Calculated properties

We ran r2SCAN on CaY5Ag4 in P4/mmm and found that its compression modulus is 54 GPa.